Crystal  Space group  System  Functional  Remark  Result
tetragonal CaRh2Al2  No. 129  point defect V(Rh)× (5-fold site), calculated in a cell of 30 atoms  r2SCAN meta-GGA  -  density of states N(E) averaged over approximately E_F ± 0.4 eV 0.375 states/eV per atom
triclinic Sn8Ge2S9Se  No. 1  point defect S(Sn)× (site 5 of 8), 40-atom supercell, elemental reference states  GGA-PBEsol  -  formation enthalpy 1.84 eV
trigonal HfTaGaC  No. 164  -  HSE06 hybrid DFT  -  computed E_g 0.00 eV
hexagonal LaV6Sn6  No. 191  (10-11) slab, 8.4 Å slab  BLYP  doubtful: it includes the strain energy of another functional's geometry  surface energy 0.76 J m-2